Calculated properties

hybrid DFT (HSE06) predicts that Br substituting for Cl (site 2 of 2) in Na2CaPbCl6 in R3 (1 in 18) has a substitution energy E_sub of 0.39 eV.